First-principles data

According to an optimally tuned hybrid (PBE-based), Li2BeGeO4 [Pc, No. 7] has a tuned short-range Fock exchange fraction α of 33.4 % and a spread of the Wannier function used for tuning of 0.88 Å².

According to an optimally tuned hybrid (PBE-based), monoclinic Y2WO6 has a tuned short-range Fock exchange fraction α of 25.7 % and a spread of the Wannier function used for tuning of 1.22 Å².